Simulation summary

According to PBEsol, Ni₂SiO₄ spinel ((001) biaxial strain, ε = +1%) (remark: doubtful) has a hole mass (harmonic mean over directions) of 1.456 m_e.
According to r²SCAN, TaPd₂Cu in I4/mmm has a bulk modulus of 218 GPa.